First-principles data

| Compound | Symmetry | Method | Magnetic moment [μB/atom] | observed |
|---|---|---|---|---|
| F$_9$Ir$_2$Ni | P321, #150 | r2SCAN+U | 0.08 | - |
| Mn$_2$Te$_4$Zn | Fd-3m, #227 | r2SCAN+rVV10 | 1.14 | - |
| CrTe$_2$Tl | P-3m1, #164 | r2SCAN+rVV10 | 0.00 | - |
| trititanium pentoxide | P2/c, #13 | r2SCAN+U | 0.00 | - |
| Cl$_2$I$_4$In$_2$U | C2/m, #12 | r2SCAN+rVV10 | 0.22 | - |
| IrO$_6$Y$_2$ | P2$_1$/c, #14 | r2SCAN | 0.00 | - |
| Mn$_3$Sn$_2$ | Pnma, #62 | r2SCAN | 2.12 | - |
| rhombohedral BiFeO3 | R3c | r2SCAN+U | 0.00 | BiFeO3 (perovskite): saturation moment per atom 0.01 μB (in a saturating field, 5 K, weak ferromagnetism of canted antiferromagnet, epitaxial film, SQUID magnetometry) |
| Cu$_3$O$_{12}$Ru$_4$Sr | Im-3, #204 | r2SCAN | 0.25 | - |
| infinite-layer CaCuO$_2$ | - | r2SCAN | 0.00 | - |
| Br$_2$FGd | P6$_3$/mmc, #194 | r2SCAN+rVV10 | 1.75 | - |
| As$_3$La$_4$ | R-3m, #166 | r2SCAN+rVV10 | 0.00 | - |